PBEsol+SOC predicts that the point defect Co(Al) in chalcopyrite silver aluminum diselenide (25% Co) (remark: doubtful: the moment doesn't fit the electron count, so bands are partly filled on this k-mesh) has a total spin moment m_s of the cell of 2.857 μ_B, a highest spin moment of any atom of 2.057 μ_B and a maximum on-site orbital magnetic moment (absolute value) of 0.158 μ_B.